According to r2SCAN molecular dynamics, one impact of a neutral 50 eV Ar atom on β-phase Si3N4(0001), clean and reconstructed (perpendicular impact, aimed 1.78 Å laterally from a N atom lying 0.8 Å beneath the top and 0.46 Å from a Si atom 1.9 Å beneath the top, 0 K slab) (remark: one trajectory, not a mean) has a maximum depth d_max of Ar below the topmost host atom (negative above it) of 1.11 Å, a closest-approach distance r_min of the projectile to any nitrogen atom of 1.81 Å, a closest-approach distance r_min of the projectile to any silicon atom of 1.40 Å, a highest recoil energy among the slab's silicon atoms of 14.96 eV and a highest recoil energy among the slab's nitrogen atoms of 10.59 eV.
At the RPBE molecular dynamics level, one impact of a neutral 15 eV Ar atom on H/Si(100)-(2×1) (two H per dimer, one on each atom) (impinging along the normal 0.1 Å from the centre of the widest gap in the top atoms, path 1.91 Å from Si at depth 1.2 Å and 0.15 Å from Si at depth 2.5 Å below the top, 0 K substrate) (remark: not checked against measurements; one trajectory, not a mean) shows a maximum depth d_max of Ar below the topmost host atom (negative above it) of 1.22 Å and a maximum recoil energy E_R,max over slab atoms of 3.01 eV.